Computed values

We ran PBEsol on O_Cl (site 2 of 2) in monoclinic Rb₄AuICl₂ (space group P2/m, no. 10) (1 of 8 replaced) and found that its ΔE_sub is 3.25 eV. When neutral V_Cu in orthorhombic CuGe₂P₃ (space group Imm2, no. 44) (30-atom supercell, referenced to the pure elements) is calculated with MACE-MPA-0 (machine-learned potential), the energy of formation is 0.98 eV.